zircon-type LaVO4, Ta dopant on a La site (Ta_La), substituted fraction x = 1/6; r2SCAN; total magnetization of the cell: 2 μ_B; largest atomic spin magnetic moment: 0.901 μ_B